DFT results

| compound | space group | method | remark | formation energy per atom [eV per atom] |
|---|---|---|---|---|
| half-Heusler BiNiY | - | PBE | - | -0.71 |
| ordered Ga0.875Al0.125As | P3m1 | PBE | doubtful: it includes the strain energy of another functional's geometry | -0.36 |